First-principles data

TaZnLaCaO6 in Cm, monoclinic | HSE06 (remark: doubtful) | harmonic average of the effective mass of holes over crystal directions: 0.705 m₀
Ba2SbAsO6 in Fm-3m | LDA | harmonic average of the effective mass of holes over crystal directions: 0.557 m₀ | Voigt–Reuss–Hill shear modulus: 79.46 GPa | E_VRH: 204.0 GPa | max. Γ phonon freq. (computed cell): 559.2 cm-1 | Poisson's ratio ν_H in the Hill approximation: 0.284 | v_L (polycrystal): 6.152 km s⁻¹
AsS5F in P1 | HSE06+D3(BJ) | harmonic average of the effective mass of holes over crystal directions: 0.571 m₀ | Voigt–Reuss–Hill shear modulus: 7.62 GPa | E_VRH: 20.15 GPa | Poisson's ratio ν_H in the Hill approximation: 0.322
ordered LiBr0.2I0.8 in I4/mmm, tetragonal | PBEsol (remark: doubtful) | harmonic average of the effective mass of holes over crystal directions: 0.887 m₀
AgLi3Sr4As4 in Imm2, orthorhombic | PBEsol | harmonic average of the effective mass of holes over crystal directions: 0.217 m₀ | Voigt–Reuss–Hill shear modulus: 35.44 GPa | E_VRH: 84.61 GPa | max. Γ phonon freq. (computed cell): 414.2 cm-1 | Poisson's ratio ν_H in the Hill approximation: 0.194 | v_L (polycrystal): 4.490 km s⁻¹
MgCu2GeS2Te2 in Fmm2, orthorhombic | r²SCAN (remark: doubtful) | harmonic average of the effective mass of holes over crystal directions: 0.337 m₀
LiCsS in P-6m2, hexagonal | PBEsol (remark: doubtful) | harmonic average of the effective mass of holes over crystal directions: 1.393 m₀
Ga2Mg3O6 in R3m, rhombohedral | AK13 (remark: doubtful) | harmonic average of the effective mass of holes over crystal directions: 3.320 m₀
AlYO2S in P4mm, tetragonal | LAK (remark: doubtful) | harmonic average of the effective mass of holes over crystal directions: 0.862 m₀
BaAsO3 in R3m, rhombohedral | r²SCAN (remark: doubtful) | harmonic average of the effective mass of holes over crystal directions: 2.362 m₀
BiLaRb2TeS3 in Pm, monoclinic | r²SCAN (remark: doubtful) | harmonic average of the effective mass of holes over crystal directions: 1.224 m₀
ZnCaOSe in P6_3mc, hexagonal | PBEsol+D3 | harmonic average of the effective mass of holes over crystal directions: 0.372 m₀ | Voigt–Reuss–Hill shear modulus: 32.39 GPa | E_VRH: 84.70 GPa | elastic stiffness constant C11: 127.9 GPa | elastic stiffness constant C12: 61.86 GPa
ordered CuIn0.5Al0.5Te2 in I-42m, tetragonal | TASK | harmonic average of the effective mass of holes over crystal directions: 0.271 m₀
Ag3Rb2FrAs2 in R-3m, rhombohedral | PBEsol (remark: doubtful) | harmonic average of the effective mass of holes over crystal directions: 0.571 m₀
ordered BeS0.5Se0.5 in I-42d, tetragonal | LDA | harmonic average of the effective mass of holes over crystal directions: 0.528 m₀ | Voigt–Reuss–Hill shear modulus: 62.18 GPa | E_VRH: 152.5 GPa | elastic stiffness constant C11: 152.1 GPa | elastic stiffness constant C12: 62.84 GPa
BiIn4Sb3S4 in P1, triclinic | rVV10 | harmonic average of the effective mass of holes over crystal directions: 0.408 m₀ | Voigt–Reuss–Hill shear modulus: 9.43 GPa | E_VRH: 24.36 GPa | max. Γ phonon freq. (computed cell): 258.6 cm-1 | alloy formation enthalpy from the C2/m parent compounds InSbS and InBiS: -0.012 meV atom⁻¹ | Poisson's ratio ν_H in the Hill approximation: 0.291
Al5P3Se3 in Pmm2, orthorhombic | PBEsol | harmonic average of the effective mass of holes over crystal directions: 0.717 m₀ | Voigt–Reuss–Hill shear modulus: 30.37 GPa | E_VRH: 77.34 GPa | max. Γ phonon freq. (computed cell): 452.0 cm-1 | Poisson's ratio ν_H in the Hill approximation: 0.273 | v_L (polycrystal): 5.554 km s⁻¹
RbCsTe in P4_2/mmc, tetragonal | PBEsol | harmonic average of the effective mass of holes over crystal directions: 1.739 m₀ | Voigt–Reuss–Hill shear modulus: 4.68 GPa | E_VRH: 12.42 GPa | energy relative to the P4/nmm phase: 7.38 meV atom⁻¹ | Poisson's ratio ν_H in the Hill approximation: 0.327
BiTaO5 in P4/n, tetragonal | r2SCAN+D3(BJ) | harmonic average of the effective mass of holes over crystal directions: 1.959 m₀
Li2ZnSi in F-43m | SCAN | harmonic average of the effective mass of holes over crystal directions: 0.113 m₀
ordered Mg0.25Cd0.25Zn0.5Se in I-42m, tetragonal | vdW-DF2 | harmonic average of the effective mass of holes over crystal directions: 0.234 m₀
AlLaSe2 in P2_1/m, monoclinic | LDA | harmonic average of the effective mass of holes over crystal directions: 0.332 m₀
ordered Rb1.5K0.5S in P-4m2, tetragonal | WC | harmonic average of the effective mass of holes over crystal directions: 2.529 m₀
CaSr3SO3 in Pm-3m, cubic | SG4 | harmonic average of the effective mass of holes over crystal directions: 0.706 m₀ | Voigt–Reuss–Hill shear modulus: 49.98 GPa | E_VRH: 122.5 GPa | elastic stiffness constant C11: 157.2 GPa | elastic stiffness constant C12: 32.86 GPa | elastic stiffness constant C44: 43.18 GPa